DFT results

Q: What does N12 give for Rb2AgAuTe2 (P-6m2)?
A: The elastic modulus C44 is 9.76 GPa, the Poisson's ratio νH in the Hill approximation is 0.270, the longitudinal wave velocity of the polycrystalline aggregate is 2.751 km s⁻¹, the speed of sound (shear waves, polycrystal) is 1.545 km s⁻¹ and the Debye temperature from elastic wave velocities is 157.7 K.

Task: estimate the PET-OMAD-S+D3(BJ) (machine-learned potential) result for YAgTe2 (P-3m1).
Answer: elastic modulus C44 31.07 GPa, Poisson's ratio νH in the Hill approximation 0.311, longitudinal wave velocity of the polycrystalline aggregate 3.664 km s⁻¹, speed of sound (shear waves, polycrystal) 1.918 km s⁻¹ and Debye temperature from elastic wave velocities 215.5 K